Relaxed structures from a DFT study of interstitial Al at the C core of the basal 90° Shockley partial in SiC (P63mc)

They can include metastable forms and reference structures, such as a clean host or a free molecule. Learned potentials proposed many of the starting structures, and made any amorphous part.

The defect in the dipole's cell (AlC448Si448, charge +2, net moment 1 μB), relaxed in r2SCAN:
897
Lattice="19.5527 -20.1928 -1.5565 17.7566 20.1928 1.5522 0 0 12.3107" pbc="T T T"
Si 8.981 -2.39 -0.173
C 8.887 -5.482 -0.051
C 17.574 -17.967 -0.019
Si 19.36 -17.343 -0.016
C 19.453 -15.452 -0.015
Si 15.935 -14.795 -0.015
Si 21.235 -14.823 -0.016
C 15.97 -12.905 -0.013
C 21.283 -12.924 -0.015
Si 14.205 -12.275 -0.013
Si 19.509 -12.287 -0.014
Si 24.848 -12.303 -0.019
C 14.206 -10.401 -0.012
C 19.522 -10.398 -0.012
C 24.865 -10.399 -0.014
Si 12.431 -9.792 -0.013
Si 17.743 -9.767 -0.011
Si 23.082 -9.754 -0.012
Si 28.434 -9.756 -0.015
C 12.416 -7.917 -0.017
C 17.724 -7.875 -0.009
C 23.077 -7.846 -0.009
C 28.441 -7.832 -0.008
Si 8.882 -7.344 -0.029
Si 14.178 -7.288 -0.011
Si 19.493 -7.242 -0.008
Si 24.857 -7.197 -0.008
Si 30.233 -7.204 -0.017
C 14.14 -5.41 -0.007
C 19.441 -5.353 -0.006
C 24.83 -5.287 -0.002
C 30.257 -5.29 -0.022
Si 10.652 -4.892 -0.014
Si 5.394 -4.82 -0.032
Si 15.887 -4.754 -0.004
Si 21.206 -4.707 -0.007
Si 32.075 -4.69 -0.014
Si 26.618 -4.617 0.031
C 10.659 -3.056 0.002
C 5.459 -2.934 -0.039
C 15.792 -2.862 0.003
C 21.092 -2.812 -0.009
C 32.156 -2.785 -0.02
Si 3.738 -2.267 -0.02
Si 14.017 -2.265 0.003
Si 19.276 -2.199 -0.003
Si 24.644 -2.115 0.013
Si 30.368 -2.107 -0.031
C 3.876 -0.362 -0.015
C 13.834 -0.373 0.022
C 19.066 -0.313 0.001
C 35.989 -0.307 -0.014
Si 12.068 0.218 0.046
C 26.563 -2.684 0.091
Si 27.168 0.54 0.37
Si 9.614 0.116 1.196
C 8.068 -2.949 1.394
Si 25.08 0.537 1.405
C 8.941 2.11 1.406
C 20.226 -17.984 1.527
Si 22.025 -17.363 1.531
C 22.119 -15.471 1.524
C 16.804 -15.433 1.523
Si 18.578 -14.808 1.522
Si 23.91 -14.847 1.523
C 13.325 -12.881 1.527
C 18.623 -12.914 1.524
C 23.954 -12.942 1.522
Si 16.854 -12.281 1.525
Si 22.174 -12.293 1.524
C 11.549 -10.407 1.527
C 16.861 -10.399 1.527
C 22.192 -10.397 1.526
C 27.54 -10.408 1.524
Si 9.773 -9.804 1.524
Si 15.086 -9.778 1.528
Si 20.407 -9.762 1.528
Si 25.759 -9.75 1.526
C 9.767 -7.934 1.513
C 15.067 -7.895 1.528
C 20.393 -7.864 1.53
C 25.762 -7.833 1.53
Si 11.536 -7.33 1.527
Si 16.829 -7.259 1.531
Si 22.168 -7.225 1.53
Si 27.548 -7.185 1.535
C 11.52 -5.466 1.531
C 6.258 -5.435 1.511
C 16.779 -5.374 1.535
C 22.121 -5.332 1.533
C 27.555 -5.269 1.547
Si 8.029 -4.845 1.468
Si 13.261 -4.801 1.533
Si 18.534 -4.728 1.534
Si 23.894 -4.675 1.534
Si 29.381 -4.655 1.531
C 2.867 -2.878 1.53
C 13.202 -2.91 1.545
C 18.422 -2.835 1.538
C 23.778 -2.782 1.537
C 29.45 -2.76 1.531
Si 6.33 -2.354 1.495
Si 11.444 -2.351 1.531
Si 16.626 -2.221 1.546
Si 21.944 -2.175 1.535
Si 33.106 -2.175 1.523
C 1.302 -0.322 1.542
C 21.698 -0.293 1.533
C 33.348 -0.282 1.496
Si 3.084 0.289 1.545
Si 19.903 0.328 1.544
Si 35.143 0.335 1.518
Si 29.92 0.395 1.522
C 3.346 2.182 1.543
C 19.729 2.221 1.545
Si 5.139 2.819 1.528
Si 10.798 2.754 1.532
Si 21.474 2.866 1.542
Si 31.853 2.895 1.54
C 10.682 4.647 1.539
C 5.248 4.696 1.535
C 16.072 4.711 1.546
C 21.399 4.751 1.546
C 31.919 4.781 1.54
Si 7.048 5.331 1.508
Si 12.482 5.316 1.544
Si 17.845 5.356 1.545
Si 28.425 5.46 1.547
C 7.077 7.234 1.53
C 12.443 7.222 1.543
C 17.8 7.25 1.544
C 23.12 7.286 1.547
C 28.426 7.326 1.542
Si 10.662 7.865 1.539
Si 16.017 7.87 1.544
Si 21.344 7.889 1.545
Si 26.651 7.919 1.548
C 10.659 9.774 1.542
C 16.006 9.763 1.544
C 21.329 9.768 1.542
C 26.644 9.782 1.54
Si 14.23 10.402 1.544
Si 19.558 10.394 1.542
Si 24.869 10.387 1.54
C 14.248 12.307 1.545
C 19.568 12.286 1.541
C 24.867 12.26 1.535
Si 16.036 12.927 1.544
Si 21.343 12.894 1.538
C 16.088 14.821 1.545
C 21.379 14.778 1.535
Si 17.88 15.443 1.542
C 17.989 17.342 1.544
Si 16.238 17.99 1.544
Si 27.658 -2.092 1.607
C 6.288 -0.513 1.55
C 11.299 -0.45 1.583
C 16.407 -0.333 1.564
Si 14.597 0.28 1.591
C 14.389 2.174 1.557
C 30.08 2.289 1.556
C 24.911 2.389 1.552
Si 16.167 2.821 1.551
Si 26.662 2.994 1.601
C 26.665 4.85 1.573
Si 23.15 5.406 1.552
C 28.152 -0.239 1.737
Al 7.353 1.007 1.695
C 8.715 -0.468 2.698
Si 8.869 -2.345 2.949
Si 8.884 -7.333 3.045
C 8.884 -5.462 3.021
Si 24.684 -2.119 3.045
C 24.413 -0.236 3.002
C 30.812 -0.249 3.012
Si 32.552 0.361 3.048
C 6.119 2.092 3.022
C 7.963 4.707 3.047
C 17.569 -17.965 3.06
Si 19.356 -17.34 3.063
C 19.45 -15.449 3.062
Si 15.945 -14.781 3.063
Si 21.233 -14.821 3.061
C 15.977 -12.897 3.065
C 21.282 -12.923 3.062
Si 14.207 -12.277 3.067
Si 19.507 -12.287 3.064
Si 24.85 -12.302 3.06
C 14.208 -10.404 3.067
C 19.521 -10.398 3.066
C 24.866 -10.398 3.064
Si 12.434 -9.796 3.065
Si 17.742 -9.768 3.067
Si 23.082 -9.754 3.066
Si 28.434 -9.755 3.067
C 12.422 -7.926 3.062
C 17.723 -7.876 3.07
C 23.077 -7.846 3.069
C 28.441 -7.831 3.074
Si 14.179 -7.289 3.067
Si 19.492 -7.243 3.07
Si 24.858 -7.198 3.069
Si 30.233 -7.204 3.076
C 14.142 -5.41 3.071
C 19.439 -5.354 3.073
C 24.832 -5.29 3.07
C 30.259 -5.29 3.083
Si 5.405 -4.815 3.061
Si 10.636 -4.844 3.056
Si 15.885 -4.751 3.075
Si 21.204 -4.708 3.072
Si 32.082 -4.698 3.072
Si 26.621 -4.62 3.076
C 10.613 -2.955 3.064
C 5.486 -2.924 3.065
C 15.785 -2.856 3.084
C 21.086 -2.817 3.073
C 32.175 -2.803 3.075
C 26.571 -2.689 3.078
Si 3.75 -2.277 3.076
Si 14.002 -2.256 3.096
Si 19.273 -2.2 3.078
Si 30.405 -2.111 3.068
C 3.874 -0.371 3.116
C 19.055 -0.316 3.077
C 35.981 -0.304 3.07
Si 0.472 0.317 3.089
Si 17.262 0.31 3.092
Si 22.559 0.361 3.051
C 11.664 2.109 3.102
C 17.076 2.203 3.087
C 22.357 2.248 3.083
C 32.706 2.255 3.073
C 27.524 2.379 3.147
Si 13.473 2.782 3.098
Si 18.833 2.844 3.082
Si 8.001 2.876 3.121
Si 24.073 2.932 3.102
Si 34.478 2.871 3.071
Si 29.274 3.001 3.091
C 13.381 4.678 3.086
C 18.745 4.731 3.083
C 24.032 4.804 3.101
C 29.299 4.853 3.081
Si 9.79 5.311 3.079
Si 15.167 5.336 3.086
Si 20.505 5.375 3.084
Si 25.784 5.448 3.107
Si 31.068 5.438 3.079
C 9.765 7.219 3.079
C 15.124 7.237 3.083
C 20.465 7.264 3.083
C 25.77 7.316 3.091
Si 7.98 7.874 3.074
Si 13.339 7.863 3.084
Si 18.686 7.878 3.082
Si 23.995 7.907 3.086
Si 29.31 7.92 3.082
C 13.332 9.766 3.083
C 18.672 9.765 3.081
C 23.985 9.776 3.079
Si 11.555 10.423 3.083
Si 16.899 10.398 3.082
Si 22.213 10.393 3.08
C 11.566 12.343 3.085
C 16.915 12.296 3.082
C 22.219 12.278 3.077
Si 18.695 12.913 3.081
Si 23.993 12.877 3.071
Si 13.364 12.951 3.083
C 13.406 14.85 3.083
C 18.744 14.805 3.081
Si 20.525 15.416 3.077
Si 15.213 15.464 3.083
C 15.318 17.363 3.083
Si 18.884 17.97 3.086
C 13.726 -0.37 3.155
Si 5.63 0.134 3.179
Si 11.862 0.206 3.218
Si 27.871 0.566 3.441
Si 8.404 0.238 4.389
C 8.076 -2.991 4.511
Si 29.963 0.542 4.47
C 20.227 -17.98 4.597
Si 22.029 -17.357 4.603
C 22.118 -15.467 4.596
C 16.802 -15.434 4.602
Si 23.913 -14.852 4.595
Si 18.577 -14.808 4.602
C 13.322 -12.888 4.606
C 18.622 -12.914 4.603
C 23.954 -12.944 4.594
Si 16.854 -12.281 4.605
Si 22.175 -12.294 4.6
C 11.55 -10.407 4.604
C 16.861 -10.398 4.607
C 22.192 -10.397 4.604
C 27.539 -10.407 4.602
Si 9.774 -9.805 4.598
Si 15.086 -9.776 4.606
Si 20.408 -9.761 4.605
Si 25.759 -9.75 4.604
C 9.767 -7.938 4.584
C 15.066 -7.892 4.608
C 20.395 -7.862 4.608
C 25.76 -7.831 4.608
Si 11.534 -7.327 4.594
Si 16.828 -7.259 4.609
Si 22.171 -7.222 4.608
Si 27.543 -7.176 4.614
C 6.261 -5.451 4.592
C 11.515 -5.461 4.591
C 16.778 -5.373 4.614
C 22.128 -5.326 4.61
C 27.533 -5.245 4.625
Si 8.03 -4.864 4.562
Si 13.259 -4.804 4.61
Si 18.533 -4.728 4.613
Si 23.905 -4.668 4.608
Si 29.335 -4.604 4.608
C 2.874 -2.874 4.618
C 13.196 -2.92 4.624
C 18.42 -2.835 4.617
C 23.812 -2.766 4.6
C 29.332 -2.632 4.603
Si 11.433 -2.375 4.645
Si 6.384 -2.317 4.604
Si 16.626 -2.22 4.624
Si 21.956 -2.172 4.605
Si 33.116 -2.175 4.605
C 1.325 -0.322 4.64
C 16.42 -0.332 4.632
C 21.699 -0.293 4.582
C 33.348 -0.283 4.603
Si 19.901 0.328 4.605
Si 35.14 0.336 4.612
Si 25.12 0.388 4.601
C 8.823 2.112 4.562
C 3.374 2.179 4.62
C 14.405 2.178 4.632
C 19.724 2.22 4.62
C 24.958 2.287 4.633
C 30.138 2.392 4.619
Si 10.722 2.702 4.63
Si 5.204 2.769 4.641
Si 16.174 2.825 4.626
Si 21.467 2.867 4.619
Si 31.886 2.938 4.614
C 10.666 4.628 4.621
C 5.265 4.67 4.605
C 16.077 4.714 4.623
C 21.396 4.753 4.622
C 26.663 4.837 4.648
C 31.939 4.81 4.616
Si 7.056 5.329 4.62
Si 12.47 5.305 4.625
Si 17.848 5.358 4.622
Si 23.143 5.419 4.627
Si 28.425 5.45 4.63
C 7.079 7.234 4.613
C 12.44 7.218 4.622
C 17.801 7.252 4.621
C 23.116 7.295 4.624
C 28.426 7.319 4.623
Si 10.661 7.866 4.622
Si 16.018 7.871 4.622
Si 21.342 7.892 4.621
Si 26.652 7.917 4.626
C 10.659 9.776 4.621
C 16.007 9.764 4.621
C 21.328 9.771 4.619
C 26.644 9.781 4.616
Si 14.231 10.405 4.621
Si 19.558 10.396 4.62
Si 24.87 10.389 4.616
C 14.248 12.31 4.622
C 19.57 12.288 4.619
C 24.869 12.265 4.609
Si 16.036 12.928 4.621
Si 21.345 12.897 4.617
C 16.088 14.823 4.622
C 21.385 14.783 4.617
Si 17.881 15.445 4.622
C 17.989 17.345 4.626
Si 16.236 17.991 4.625
Si 27.378 -2.063 4.673
C 6.606 -0.405 4.654
Si 3.124 0.29 4.677
Si 14.619 0.284 4.655
Si 26.668 2.975 4.675
C 26.894 -0.232 4.799
C 11.039 -0.54 4.867
C 9.499 -0.548 5.603
Si 8.984 -2.389 6.002
C 17.573 -17.965 6.134
Si 19.36 -17.339 6.136
C 19.452 -15.449 6.138
Si 15.935 -14.794 6.141
Si 21.236 -14.82 6.138
C 15.97 -12.905 6.142
C 21.283 -12.922 6.139
Si 14.205 -12.275 6.143
Si 19.509 -12.287 6.141
Si 24.851 -12.306 6.136
C 14.206 -10.402 6.144
C 19.522 -10.397 6.144
C 24.865 -10.4 6.141
Si 12.431 -9.792 6.143
Si 17.743 -9.766 6.145
Si 23.082 -9.754 6.143
Si 28.434 -9.755 6.142
C 12.415 -7.917 6.14
C 17.724 -7.874 6.147
C 23.077 -7.847 6.146
C 28.441 -7.831 6.147
Si 8.885 -7.354 6.122
Si 14.176 -7.286 6.147
Si 19.493 -7.242 6.147
Si 24.857 -7.197 6.148
Si 30.233 -7.204 6.139
C 8.893 -5.5 6.097
C 30.256 -5.289 6.133
Si 10.651 -4.892 6.144
Si 5.406 -4.818 6.131
Si 21.206 -4.707 6.148
Si 32.075 -4.69 6.141
C 5.49 -2.924 6.128
C 21.092 -2.812 6.146
C 32.154 -2.785 6.135
Si 30.367 -2.107 6.124
C 24.236 -0.261 6.105
C 35.991 -0.306 6.144
C 30.632 -0.216 6.076
Si 22.495 0.352 6.131
Si 32.482 0.372 6.119
Si 7.959 2.744 6.138
C 7.96 4.656 6.141
C 14.136 -5.407 6.153
C 19.441 -5.353 6.15
C 24.83 -5.287 6.153
Si 15.883 -4.751 6.154
Si 26.618 -4.617 6.186
C 10.66 -3.058 6.161
C 15.784 -2.859 6.163
C 26.563 -2.684 6.246
Si 14.004 -2.258 6.169
Si 3.78 -2.249 6.155
Si 19.276 -2.199 6.153
Si 24.644 -2.115 6.168
C 4.046 -0.351 6.207
C 13.799 -0.367 6.194
C 19.065 -0.313 6.156
Si 12.011 0.225 6.249
Si 0.469 0.321 6.162
Si 17.257 0.31 6.172
C 6.109 2.131 6.18
C 11.703 2.122 6.161
C 17.075 2.203 6.167
C 22.348 2.247 6.153
C 32.693 2.257 6.151
C 27.513 2.356 6.226
Si 13.484 2.797 6.165
Si 18.834 2.842 6.162
Si 24.067 2.936 6.155
Si 29.266 2.949 6.174
Si 34.473 2.869 6.152
C 13.39 4.689 6.163
C 18.745 4.73 6.161
C 24.029 4.806 6.159
C 29.292 4.822 6.167
Si 9.769 5.296 6.157
Si 15.171 5.341 6.161
Si 20.506 5.374 6.161
Si 25.783 5.446 6.18
Si 31.061 5.426 6.158
C 9.761 7.215 6.156
C 15.127 7.24 6.16
C 20.465 7.264 6.16
C 25.77 7.314 6.167
Si 7.981 7.876 6.155
Si 13.341 7.864 6.16
Si 18.686 7.879 6.16
Si 23.995 7.906 6.162
Si 29.31 7.921 6.159
C 13.334 9.765 6.159
C 18.672 9.766 6.159
C 23.985 9.775 6.156
Si 11.557 10.418 6.161
Si 16.899 10.398 6.16
Si 22.213 10.391 6.157
C 11.572 12.332 6.163
C 16.915 12.296 6.16
C 22.219 12.275 6.155
Si 13.366 12.948 6.163
Si 18.696 12.914 6.159
Si 23.993 12.869 6.15
C 13.412 14.846 6.165
C 18.746 14.806 6.159
Si 20.528 15.42 6.161
Si 15.216 15.463 6.162
C 15.324 17.362 6.164
Si 18.891 17.971 6.17
Si 5.927 0.231 6.265
Si 27.168 0.54 6.525
Si 9.43 0.206 7.409
C 8.071 -3.03 7.532
Si 8.03 -4.883 7.618
C 33.343 -0.281 7.649
Si 25.08 0.537 7.56
C 8.977 2.099 7.595
C 20.223 -17.981 7.676
Si 22.025 -17.357 7.674
C 22.116 -15.466 7.677
C 16.804 -15.433 7.678
Si 18.579 -14.807 7.677
Si 23.91 -14.85 7.671
C 13.326 -12.881 7.682
C 18.623 -12.913 7.68
C 23.953 -12.943 7.677
Si 16.854 -12.281 7.68
Si 22.175 -12.294 7.679
C 11.55 -10.408 7.683
C 16.861 -10.399 7.682
C 22.192 -10.397 7.682
C 27.54 -10.407 7.68
Si 9.774 -9.806 7.68
Si 15.085 -9.778 7.683
Si 20.408 -9.762 7.683
Si 25.759 -9.751 7.68
C 9.766 -7.938 7.669
C 15.067 -7.894 7.684
C 20.394 -7.864 7.686
C 25.761 -7.833 7.685
Si 11.534 -7.328 7.685
Si 16.828 -7.259 7.686
Si 22.168 -7.225 7.686
Si 27.547 -7.186 7.69
C 6.256 -5.456 7.667
C 11.514 -5.464 7.691
C 16.778 -5.373 7.691
C 22.122 -5.332 7.688
C 27.555 -5.269 7.702
Si 13.25 -4.791 7.691
Si 18.534 -4.728 7.69
Si 23.894 -4.675 7.69
Si 29.381 -4.655 7.687
C 2.877 -2.876 7.683
C 13.177 -2.898 7.707
C 18.421 -2.834 7.693
C 23.779 -2.782 7.692
C 29.45 -2.759 7.686
Si 6.37 -2.368 7.677
Si 11.41 -2.316 7.697
Si 16.623 -2.219 7.702
Si 21.945 -2.175 7.69
Si 33.103 -2.174 7.677
C 1.327 -0.32 7.691
C 16.405 -0.332 7.719
C 21.699 -0.292 7.687
Si 3.13 0.297 7.702
Si 14.591 0.284 7.746
Si 19.905 0.329 7.698
Si 35.136 0.336 7.669
Si 29.919 0.396 7.677
C 3.349 2.19 7.694
C 14.393 2.177 7.714
C 19.73 2.221 7.7
C 30.08 2.289 7.712
C 24.911 2.389 7.707
Si 5.171 2.798 7.694
Si 10.768 2.765 7.687
Si 16.168 2.823 7.706
Si 21.474 2.867 7.697
Si 31.853 2.895 7.696
C 5.249 4.694 7.688
C 10.694 4.663 7.695
C 16.074 4.713 7.702
C 21.399 4.752 7.701
C 26.665 4.85 7.728
C 31.919 4.781 7.696
Si 7.054 5.32 7.674
Si 12.48 5.322 7.701
Si 17.846 5.357 7.7
Si 23.15 5.406 7.706
Si 28.425 5.46 7.702
C 7.077 7.233 7.687
C 12.446 7.228 7.699
C 17.801 7.251 7.699
C 23.12 7.286 7.702
C 28.426 7.325 7.698
Si 10.66 7.861 7.698
Si 16.018 7.871 7.7
Si 21.344 7.888 7.699
Si 26.652 7.918 7.703
C 10.658 9.773 7.699
C 16.007 9.764 7.699
C 21.33 9.768 7.696
C 26.645 9.782 7.694
Si 14.231 10.403 7.7
Si 19.558 10.395 7.697
Si 24.869 10.385 7.694
C 14.249 12.307 7.701
C 19.571 12.286 7.697
C 24.867 12.256 7.688
Si 16.037 12.927 7.7
Si 21.346 12.895 7.694
C 16.089 14.821 7.7
C 21.387 14.779 7.693
Si 17.881 15.444 7.7
C 17.99 17.341 7.703
Si 16.239 17.991 7.702
Si 27.658 -2.092 7.762
C 11.177 -0.42 7.775
Si 26.662 2.994 7.756
C 6.748 -0.528 7.897
C 28.151 -0.239 7.893
C 8.275 -0.527 8.651
Si 8.81 -2.364 9.073
Si 7.942 2.725 9.126
C 17.569 -17.966 9.215
Si 19.355 -17.341 9.214
C 19.45 -15.45 9.217
Si 15.946 -14.781 9.219
Si 21.233 -14.821 9.215
C 15.977 -12.897 9.221
C 21.282 -12.923 9.218
Si 14.207 -12.277 9.223
Si 19.507 -12.287 9.219
Si 24.851 -12.305 9.213
C 14.208 -10.404 9.222
C 19.521 -10.398 9.222
C 24.866 -10.4 9.219
Si 12.433 -9.796 9.221
Si 17.742 -9.768 9.222
Si 23.082 -9.755 9.221
Si 28.434 -9.756 9.221
C 12.421 -7.926 9.218
C 17.723 -7.876 9.224
C 23.077 -7.847 9.224
C 28.44 -7.831 9.23
Si 8.883 -7.341 9.204
Si 14.178 -7.287 9.221
Si 19.492 -7.243 9.225
Si 24.858 -7.198 9.224
Si 30.233 -7.204 9.231
C 8.879 -5.476 9.182
C 14.139 -5.408 9.224
C 19.44 -5.354 9.228
C 24.832 -5.291 9.225
C 30.258 -5.29 9.238
Si 5.401 -4.827 9.213
Si 10.622 -4.837 9.211
Si 15.883 -4.75 9.23
Si 21.204 -4.709 9.227
Si 32.081 -4.698 9.227
Si 26.621 -4.62 9.231
C 5.483 -2.945 9.215
C 10.576 -2.937 9.223
C 15.781 -2.855 9.238
C 21.087 -2.817 9.228
C 32.174 -2.804 9.23
C 26.571 -2.689 9.234
Si 3.766 -2.26 9.219
Si 13.996 -2.252 9.247
Si 19.275 -2.2 9.232
Si 24.685 -2.119 9.2
Si 30.405 -2.111 9.223
C 3.948 -0.355 9.239
C 19.058 -0.316 9.23
C 35.973 -0.304 9.214
C 24.413 -0.236 9.157
C 30.811 -0.25 9.168
Si 0.461 0.32 9.221
Si 17.266 0.311 9.243
Si 22.559 0.361 9.206
Si 32.551 0.361 9.203
C 6.067 2.124 9.216
C 17.078 2.204 9.242
C 22.357 2.248 9.238
C 32.706 2.255 9.228
Si 18.834 2.845 9.237
Si 34.478 2.871 9.225
Si 29.274 3.001 9.247
C 7.954 4.644 9.188
C 13.383 4.682 9.241
C 18.745 4.731 9.238
C 29.299 4.853 9.237
Si 9.764 5.287 9.225
Si 15.167 5.338 9.241
Si 20.506 5.375 9.239
Si 31.068 5.437 9.235
C 9.759 7.209 9.235
C 15.125 7.239 9.239
C 20.465 7.264 9.238
C 25.771 7.315 9.246
Si 7.98 7.873 9.227
Si 13.339 7.864 9.239
Si 18.687 7.878 9.237
Si 23.996 7.905 9.241
Si 29.31 7.92 9.237
C 13.332 9.767 9.239
C 18.672 9.765 9.236
C 23.985 9.774 9.234
Si 11.555 10.422 9.238
Si 16.899 10.398 9.237
Si 22.212 10.389 9.235
C 11.566 12.342 9.24
C 16.916 12.296 9.238
C 22.217 12.271 9.232
Si 18.696 12.913 9.236
Si 23.99 12.865 9.227
Si 13.363 12.951 9.238
C 13.405 14.849 9.238
C 18.747 14.804 9.236
Si 20.53 15.419 9.232
Si 15.212 15.464 9.238
C 15.314 17.362 9.236
Si 18.894 17.973 9.238
C 13.721 -0.366 9.305
Si 5.742 0.231 9.264
C 11.676 2.12 9.253
C 27.525 2.379 9.303
Si 13.472 2.786 9.252
Si 24.073 2.932 9.257
C 24.032 4.804 9.256
Si 25.784 5.448 9.262
Si 11.854 0.22 9.354
Si 27.871 0.566 9.597
Si 8.316 0.21 10.471
Si 29.963 0.542 10.626
Si 23.907 -14.843 10.746
C 9.765 -7.936 10.745
Si 11.532 -7.325 10.748
C 6.255 -5.459 10.748
C 11.512 -5.457 10.743
Si 8.018 -4.867 10.716
C 8.051 -2.995 10.666
Si 6.355 -2.319 10.749
C 21.699 -0.293 10.737
C 8.799 2.082 10.658
Si 7.056 5.314 10.734
C 20.224 -17.984 10.753
Si 22.02 -17.359 10.751
C 22.116 -15.469 10.754
C 16.802 -15.436 10.758
Si 18.578 -14.809 10.758
C 13.322 -12.888 10.761
C 18.623 -12.915 10.759
C 23.953 -12.941 10.752
Si 16.855 -12.282 10.76
Si 22.173 -12.293 10.756
C 11.55 -10.407 10.76
C 16.861 -10.399 10.762
C 22.192 -10.397 10.759
C 27.539 -10.41 10.756
Si 9.774 -9.804 10.756
Si 15.086 -9.777 10.761
Si 20.408 -9.761 10.761
Si 25.759 -9.751 10.758
C 15.067 -7.893 10.761
C 20.395 -7.862 10.763
C 25.76 -7.832 10.764
Si 16.829 -7.259 10.763
Si 22.171 -7.222 10.763
Si 27.543 -7.176 10.769
C 16.779 -5.374 10.766
C 22.128 -5.327 10.765
C 27.533 -5.245 10.781
Si 13.258 -4.805 10.763
Si 18.534 -4.729 10.767
Si 23.905 -4.668 10.763
Si 29.335 -4.604 10.763
C 2.862 -2.879 10.752
C 13.193 -2.921 10.775
C 18.423 -2.836 10.77
C 23.812 -2.766 10.755
C 29.333 -2.632 10.759
Si 11.429 -2.375 10.787
Si 16.63 -2.22 10.774
Si 21.956 -2.172 10.76
Si 33.116 -2.176 10.759
Si 27.378 -2.063 10.829
C 6.547 -0.414 10.813
C 1.296 -0.322 10.76
C 16.429 -0.332 10.78
C 33.348 -0.283 10.757
Si 3.079 0.295 10.754
Si 14.634 0.285 10.793
Si 19.902 0.328 10.76
Si 35.14 0.335 10.763
Si 25.119 0.388 10.756
C 3.356 2.184 10.774
C 14.408 2.179 10.785
C 19.725 2.22 10.775
C 24.958 2.287 10.789
C 30.138 2.392 10.775
Si 10.706 2.691 10.756
Si 5.186 2.783 10.755
Si 16.176 2.827 10.781
Si 21.467 2.867 10.774
Si 31.887 2.937 10.77
Si 26.668 2.975 10.83
C 10.658 4.619 10.772
C 5.255 4.679 10.772
C 16.077 4.714 10.779
C 21.396 4.753 10.777
C 26.663 4.837 10.804
C 31.939 4.809 10.772
Si 12.464 5.3 10.774
Si 17.848 5.358 10.777
Si 23.143 5.419 10.783
Si 28.425 5.449 10.786
C 7.078 7.227 10.761
C 12.437 7.215 10.776
C 17.802 7.252 10.777
C 23.116 7.294 10.78
C 28.426 7.318 10.778
Si 10.658 7.86 10.771
Si 16.018 7.871 10.776
Si 21.342 7.891 10.777
Si 26.652 7.917 10.782
C 10.658 9.772 10.776
C 16.007 9.764 10.776
C 21.328 9.769 10.774
C 26.645 9.78 10.773
Si 14.231 10.404 10.777
Si 19.557 10.394 10.775
Si 24.87 10.385 10.772
C 14.248 12.309 10.777
C 19.568 12.285 10.774
C 24.868 12.258 10.766
Si 16.036 12.927 10.776
Si 21.343 12.892 10.771
C 16.087 14.822 10.775
C 21.382 14.774 10.769
Si 17.879 15.444 10.773
C 17.985 17.343 10.772
Si 16.233 17.991 10.774
C 11.05 -0.539 10.996
C 26.893 -0.232 10.955
C 9.511 -0.55 11.678
C 30.634 -0.216 12.232
Si 7.97 2.795 12.172
C 24.236 -0.261 12.26
Si 5.65 0.186 12.274
Si 0.464 0.318 12.306
Si 17.259 0.31 12.326
Si 22.494 0.352 12.287
Si 32.485 0.371 12.276
C 11.694 2.11 12.307
C 17.075 2.202 12.323
C 22.348 2.247 12.309
C 32.694 2.256 12.307
Si 13.487 2.796 12.315
Si 18.834 2.841 12.317
Si 24.067 2.936 12.311
Si 29.266 2.949 12.329
Si 34.474 2.867 12.308
C 7.953 4.667 12.281
C 13.386 4.685 12.316
C 18.745 4.729 12.317
C 24.029 4.806 12.315
C 29.292 4.822 12.323
Si 9.772 5.296 12.301
Si 15.17 5.34 12.315
Si 20.506 5.374 12.317
Si 25.783 5.445 12.336
Si 31.061 5.426 12.313
C 9.76 7.212 12.312
C 15.125 7.239 12.315
C 20.465 7.264 12.317
C 25.77 7.314 12.323
Si 7.979 7.872 12.303
Si 13.339 7.861 12.313
Si 18.686 7.878 12.316
Si 23.995 7.905 12.319
Si 29.31 7.921 12.315
C 13.333 9.763 12.315
C 18.672 9.765 12.315
C 23.985 9.775 12.313
Si 11.557 10.418 12.314
Si 16.898 10.397 12.315
Si 22.212 10.39 12.313
C 11.572 12.331 12.318
C 16.914 12.295 12.315
C 22.216 12.271 12.31
Si 13.366 12.948 12.318
Si 18.694 12.913 12.313
Si 23.99 12.864 12.305
C 13.412 14.846 12.32
C 18.742 14.804 12.312
Si 20.523 15.417 12.306
Si 15.216 15.463 12.316
C 15.323 17.362 12.317
Si 18.882 17.971 12.31
C 6.101 2.098 12.359
C 27.513 2.356 12.382
